DFT results

According to rev-vdW-DF2, the reaction Ru(EtCp)(dmpd)* → Ru(dmpd)* + (EtCp)* on Ru(0001) precovered with 7.5 O per nm² (1.59 nm² cell, dmpd: 2,4-dimethylpentadienyl) (remark: this method missed its lab check on clean surfaces' barriers; DFT didn't follow the whole path) has a barrier height from the adsorbed reactant to the transition state of 1.53 eV. According to optB88-vdW//rev-vdW-DF2, CH₃C(a) → CH₂C(a) + H(a) on the Mo(110) facet (remark: the same calculation in rev-vdW-DF2 missed its lab check) has a barrier height from the adsorbed reactant to the transition state of 0.60 eV.